Computed values

Compound; Space group; Case; Theory; Remark; Result
Ag3Ge; Pm-3m; -; DFT-PBEsol; -; density of states within about 0.4 eV of the Fermi energy 0.312 states/eV per atom
CdFeIr2; Fm-3m; -; DFT-PBEsol; -; "D_calc 15.58 g/cc; mean nearest-neighbour distance 2.675 Å; a 6.177 Å; average of the 8 shortest interatomic distances from the Cd site 2.675 Å"
Ga2PSb; P3m1; ordering with P3m1 symmetry, 38% of pairs unlike; HISS+SOC; doubtful: so small a gap may close between the k-points; calculated Eg 0.02 eV
NiOF3; C2/m; -2.4% uniaxial strain along [010]; r2SCAN+rVV10; doubtful; strain-induced change in total energy 2.523 meV atom⁻¹
InAlN2; P-3m1; -; DFT (LDA); -; formation energy -0.66 eV per atom
W3S2Se4; P3m1; +1% uniaxial strain along [11-20]; r2SCAN+D3(BJ); -; conduction-band effective mass 0.40 m_e
LaCoAl4; Cmcm; -; DFT-r2SCAN; -; density of states within about 0.4 eV of the Fermi energy 0.423 states/eV per atom
CO2; Pa-3; at 4 GPa; HLE17; -; calculated smallest direct gap 8.460 eV
Ag2SiTe3; Cm; [100], [010] shear strain component = +2.25%; DFT (LDA); -; density of states within about 0.4 eV of the Fermi energy 0.397 states/eV per atom
TiNb5Ga2C2; Amm2; -; MACE-MPA-0 (machine-learned potential); -; minimum optical phonon frequency ω_min at the Γ point (imaginary modes negative) 96.81 cm⁻¹
LaMn2SiN; Cmcm; -; PBEsol+U; -; largest local magnetic moment (spin contribution) 3.996 μ_B
Sr3V2O8; C2; (001) biaxial strain, ε = +0.8%; DFT-r2SCAN; doubtful; conduction-band effective mass 2.26 m_e